DFT results

## LiZnP (F-43m), Ga substituting for Zn, 6.25% Ga
DFT (PBEsol) results
remark: doubtful: the moment doesn't fit the electron count, so bands are partly filled on this k-mesh
net spin moment of the cell: 0.704 μB
largest spin moment on one atom: 0.097 μB

## orthorhombic FeAs2 (Pnnm, #58), germanium substitutional on arsenic (GeAs), substituted fraction x = 1/16
DFT (PBEsol) results
lattice constant a: 5.284 Å
lattice constant b: 5.924 Å
lattice constant c: 2.842 Å
mean distance from the doped site to its 4 nearest neighbours: 2.426 Å
change in volume per atom: 0.269 %

## orthorhombic InGaAlAs3 (Imm2, #44)
DFT (PBEsol) results
calculated smallest direct gap: 0.450 eV

## rhombohedral ordered TlCl0.5Br0.5 (R-3m, #166)
DFT (PBEsol) results
bulk modulus: 23 GPa

## rhombohedral ordered Mg0.2Cd0.4Zn0.4O (R3m, #160)
DFT (PBE) results
lattice constant a: 3.387 Å
lattice constant c: 42.53 Å

## NaOH, P substituting for O in a sheet, 25% P
DFT (r2SCAN) results
remark: doubtful
largest spin moment on one atom: 0.086 μB

## GaS, sheet
PBE+D3 results
ionization potential: 6.33 eV

## In, (001) film, about 12 Å thick, with Ag for the outermost In
DFT (PBEsol) results
calculated band gap: 0.00 eV

## trigonal Ti5ZrN6 (P-3m1, #164)
DFT (r2SCAN) results
lattice constant a: 3.041 Å
lattice constant c: 14.91 Å

## orthorhombic LiCaN (Pnma, #62)
DFT (PBEsol) results
volume: 13.9 Å³ per atom

## HfTiSi2 (Pmc21), (010) surface, 5.1 Å film
DFT (PBEsol) results
calculated band gap: 0.00 eV

## Li2TaNbO6 (Fm-3m)
DFT (LDA) results
volume: 11.8 Å³ per atom